Simulation summary

1. the gas-phase reaction SnH3(OMe) → SnH4 + HCHO: PBE0-D3(BJ) (remark: not checked against measurements) reaction enthalpy at 298 K 103.8 kJ/mol, reaction entropy at 298 K and 1 bar 125 J/(mol K)
2. adlayer of WCp on Si-terminated tetragonal WSi2(112), simulation cell of 1.66 nm² in the surface plane: rev-vdW-DF2 work function (4.2 per nm²) 3.68 eV, mean Bader charge per adsorbate (4.2 per nm²) 0.07 e
3. a-HfO2 (6.7 OH/nm²), reaction O-[C5H13O2Si]* + Hf(OtBu)4 → O-Hf(OtBu)3* + [C5H13O2Si]OtBu* (Hf(OtBu)4 = tetrakis(tert-butoxo)hafnium) at a full inhibitor layer of trimethoxy(propyl)silane (bound by Si(nPr)(OMe)3 + H* → SiC5H13O2* + CH4O; 2.5 per nm²), lateral cell area: 1.19 nm²: rev-vdW-DF2//r2SCAN+rVV10 (remark: not checked against measurements; a higher saddle may lie on the way; an unconfirmed saddle; one patch of a glass that a learned potential made) transition-state energy (relative to the separated reactants) 2.58 eV
4. gaseous Si(nPr)Cl2, name: dichloro(propyl)silicon: r2SCAN-D4//ωB97X-D3(BJ) (remark: this method's mean absolute error is over its lab check's limit) adiabatic electron affinity 1.99 eV
5. zinc-blende SiGe, Cr interstitial (Cr_i), ordered alloy, lowest-energy configuration along the migration path: PBEsol (remark: a rival form or path lies close; not checked against measurements) relaxation volume (charge +1, Fermi level at the valence band top) 8.6 Å³, relaxation volume (charge +1, Fermi level at the conduction band bottom) 5.5 Å³
6. the aqueous reaction CH3C(O)OOH + GeH(OH)3 → CH3COOH + Ge(OH)4, undissociated molecules at 1 mol/L in pure water, no explicit solvent: PBE0-D3(BJ)/SMD//B3LYP-D4 (remark: checked against only a few measurements) Gibbs energy of reaction at 25 °C -369.6 kJ/mol
7. N-decorated O vacancy near the interface of amorphous HfO2 on amorphous InGaZn4O7, 0.9 angstroms inside the InGaZn4O7 (amorphous) from interface 2: HSE06 (remark: one site in one model; not checked against measurements) binding energy (positive if bound) relative to a free N atom (charge 0 before and after) 3.64 eV, binding energy (positive if bound) relative to a free N atom (Fermi level at the CBM of amorphous InGaZn4O7) 4.59 eV
8. hydrogenated amorphous silicon carbide (SiC:H) with 42% H (modelled as Si40C44H60), reaction Si-Si + H2 → Si-H + H-Si of one molecule with one Si-Si bond, at one 2.41 Å bond picked as typical, with the attacked Si bonded to 3 C and 1 Si, and the leaving Si to 3 C and 1 Si at angles of 100°, 104° and 118° to the bond: r2SCAN+rVV10 (remark: the glass is a bond-switching model) zero-point correction to the reaction energy (from the free gas and the empty glass) 0.23 eV
9. amorphous mixed oxide of indium, gallium and zinc in the atomic proportions 1:1:2, O atom (bonded to 3 Ga; 3.13 Å from the defect) at interstitial H (charge -1; as H on metal; nearest metals Zn at 1.7 Å, In at 1.9 Å, Zn at 2.3 Å, Zn at 2.9 Å and Ga at 3.1 Å): r²SCAN (remark: not checked against measurements; a learned potential made the glass; usually not the lowest form at this charge; includes a lasting rearrangement of the glass; without the cell's charged background, about 0.2 eV higher per unit of positive charge; with the core hole its sign may differ) initial-state O 1s binding-energy shift (relative to its element's mean in the defect-free film) 0.67 eV, initial-state O 1s binding-energy shift (relative to the same atom without the defect) 0.02 eV
10. isolated Ta adatom on clean β-Mo2N(001): RPBE (remark: the same calculation in r2SCAN+rVV10 missed its lab check on barriers; the adatom is metastable, as it's lower once it enters or rearranges the surface) hopping diffusion barrier in the easiest direction 0.897 eV
11. gas-phase reaction TiCp2(OiPr)2 → TiCp2(OH)(OiPr) + propene: ωB97M-V//PBE0-D3(BJ) (remark: not checked against measurements) activation enthalpy at 298 K (one step) 256.2 kJ/mol, Gibbs energy of activation at 298 K and 1 bar (one step) 255 kJ/mol, Gibbs energy of activation at 500 K and 1 bar (one step) 254 kJ/mol, Gibbs energy of activation at 700 K and 1 bar (one step) 253 kJ/mol
12. reaction Mo((CH3)3CN)2(N(CH3)2)2* → Mo((CH3)3CN)(N(CH3)2)2* + (CH3)3CN* on Si-terminated tetragonal MoSi2(112) precovered with 15.7 Si per nm², simulation cell of 1.65 nm² in the surface plane: harmonic transition-state theory on r2SCAN+rVV10//rev-vdW-DF2 (remark: the same calculation in rev-vdW-DF2 missed its lab check on clean surfaces' barriers; the surface itself rearranges; the layer rearranges into a lower form than its reference; the search may have missed a lower arrangement of the layer; the layer is metastable; only an estimate, as no saddle converged; may be too fast, as any rise to the separated fragments isn't counted) log10 of the forward rate constant in s⁻¹ (200 °C) -4.9, log10 of the forward rate constant in s⁻¹ (300 °C) -2.0, log10 of the forward rate constant in s⁻¹ (400 °C) 0.1, log10 of the reaction probability per collision from the gas (300 °C) 0.0
13. V_O filled by two H in amorphous Ga2O3, average over sites: r²SCAN (remark: a learned potential made the glass; not checked against measurements) lowest single-hop barrier (charge 0, from two H on metals to H2) 1.35 eV, lowest single-hop barrier (charge 0, H moves among the metals) 0.88 eV, lowest single-hop barrier (charge 0, from two H on metals to one H on metal and a hydroxyl) 1.36 eV
14. wurtzite Zn0.67Mg0.33O alloyed with Ca at 8.33% of the cation sites, zero pressure, one Zn28Mg16Ca4O48 SQS, single-domain state: r²SCAN (remark: not checked against measurements) elastic constant C11 192 GPa, elastic constant C12 115 GPa, elastic constant C13 102 GPa, elastic constant C33 165 GPa, elastic constant C44 43 GPa
15. fluorinated monoclinic ZrO2(-111), with 18.0 F per nm²: r2SCAN+rVV10 (remark: the surface is metastable, as it has a lower form; a thin slab's edges, which may be those of its other face) valence band maximum relative to the vacuum level -9.55 eV, conduction band minimum relative to the vacuum level -4.93 eV
16. N on O's site in amorphous In-Ga-Zn oxide (In:Ga:Zn = 2:1:3), at an O site originally bonded to Ga at 1.86 Å, Zn at 1.95 Å, Ga at 1.95 Å: r²SCAN (remark: a learned potential made the glass; not checked against measurements, and a related check on crystals missed; the RPA puts such levels lower in energy; one site in one model) transition level below conduction band (+1/-1) 0.56 eV
17. gaseous NHF2, name: difluoroamine: binary-encounter-Bethe (BEB) theory on Hartree-Fock orbitals with an ωB97M-V threshold (remark: not checked against measurements) peak total electron-impact ionization cross section 4.02 Å², electron energy at the peak of the ionization cross section 116 eV
18. LaF3 (0001) surface, reaction La* + F* + CH3SH(g) → La(SCH3)* + HF(g) at a top La atom (originally bonded to 9 F), lateral cell area of 1.33 nm²: RPBE//r2SCAN+rVV10 (remark: not checked against measurements) reaction energy of the ligand's uptake 0.99 eV
19. gas-phase ReO2H fragmenting into ReO2 and atomic hydrogen: r2SCAN-D4//ωB97X-D3(BJ) (remark: not checked against measurements; a ground state's spin is unsure) bond dissociation energy at 0 K 3.29 eV
20. freestanding Hf0.5Zr0.5O2 membrane with (001) faces and 6 cation layers, derived from the polar oIII polymorph (Pca2_1), polar axis c, Hf and Zr in alternate planes, with 2 × (O replaced by NH) on each face per 26 Å² cell, faces named by its polarization as cut: r2SCAN on r2SCAN+rVV10 geometries (remark: not checked against measurements) energy of the crystal that it was cut from relative to the bulk monoclinic (P21/c) phase 55.3 meV per cation
21. a-SiO2 (4.1 OH/nm²), reaction [C4H12NSi]* + Mo(C6H6)2 → [C4H12NSi]Mo(C6H6)* + C6H6 at a full inhibitor layer of bis(dimethylamino)dimethylsilane (bound by SiMe2(NMe2)2 + H* → SiC4H12N* + C2H7N; 2.1 per nm²), less one molecule per cell,, 1.45 nm² surface unit cell, gas-phase pressure of 10 Pa: transition-state theory on optB88-vdW//r2SCAN+rVV10 (remark: not checked against measurements; a structure isn't fully relaxed; from a constrained structure, not a true saddle; one patch of a glass that a learned potential made; the reference layer relaxed to a lower form; the slab has a lower form; with estimated vibrations) log10 of the net rate per site in s⁻¹, ignoring competing reactions (150 °C) -20.0, log10 of the net rate per site in s⁻¹, ignoring competing reactions (250 °C) -16.3, log10 of the net rate per site in s⁻¹, ignoring competing reactions (350 °C) -13.7
22. CHCHC(O)CHCC(a) → CCHC(O)CHCC(a) + H(a) on the Rh(211) facet: rev-vdW-DF2 (remark: not checked against measurements) reaction energy (each species adsorbed separately) -0.26 eV
23. β-Si3N4, P atom occupying a Si lattice site (P_Si), M_tot = 0 μ_B at q = -1, M_tot = 1 μ_B at q = -2: DD-r2SCAN (remark: it has rearranged away from the named sites; one charge is never the lowest (negative U); from an extrapolated curve; such values missed their lab check) relaxation energy (charge -2, from the geometry of charge -1) 1.79 eV, Huang Rhys factor (charge -2, from the geometry of charge -1) 44
24. H-covered diamond(001)-2×1, neutral N atom on C's site, 1.01 nm² slab cell: HSE06-D3(BJ)//r2SCAN+rVV10 (remark: r2SCAN+rVV10 missed its lab check; a carrier lies partly on the slab's underside; includes a rearrangement of the surface) segregation energy from the ninth atomic layer to the second atomic layer (negative if favourable) -0.48 eV, segregation energy from the ninth atomic layer to the third atomic layer (between the dimer rows) (negative if favourable) -0.10 eV, segregation energy from the ninth atomic layer to the third atomic layer (under a dimer row) (negative if favourable) -0.81 eV, segregation energy from the ninth atomic layer to the fourth atomic layer (between the dimer rows) (negative if favourable) -0.22 eV